Computed values

HSE06 predicts that Ba2 Pt2 Zn1 in Immm, orthorhombic has a calculated band gap of 0.00 eV. GGA-PBEsol predicts that Sc6Zn2AlIn3 in I4mm has an energy of formation of -0.46 eV per atom. MACE-MPA-0 (machine-learned potential) predicts that Au2SbSn in Pm (remark: without LO-TO splitting) has a top optical phonon of 116 cm⁻¹. r²SCAN+SOC predicts that ordered CdSiP0.5Sb1.5 in C2, monoclinic has a volume of 27.8 Å³ per atom. GAM predicts that trigonal BaSi2 in P-3m1, trigonal (remark: doubtful) has a density of states within about 0.2 eV of the Fermi level of 0.517 states/eV per atom, a mean Fermi velocity of 5.705 10⁵ m/s, a Drude plasma energy (mean over directions) of 4.912 eV, a Drude plasma energy (in the basal plane) of 5.555 eV, a Drude plasma energy (along c) of 3.270 eV and a resistivity times mean free path, ρλ (mean over directions) of 13.92 10⁻¹⁶ Ω m². r²SCAN+SOC predicts that Al3 La1 Pt2 in P6/mmm, hexagonal has an energy of formation of -1.03 eV per atom. MACE-MPA-0 (machine-learned potential) predicts that Cd2 Cu1 in P4/mmm, tetragonal has an energy of formation of 0.05 eV per atom. revTPSS predicts that Pt1 Rh1 Ti1 in P6_3/mmc, hexagonal has a volume of 14.5 Å³ per atom.